DFT results

Calculations on niobium oxide arsenate in P-1 (compare: structure) with RPBE against the same structure relaxed again yield a ΔE (RPBE) relative to the lower-lying structure in the trial report of 180 meV/atom.
With RPBE against the same structure relaxed again, we obtain for Y2W3O12 in P-1 (compare: structure) a ΔE (RPBE) relative to the lower-lying structure in the trial report of -35 meV/atom.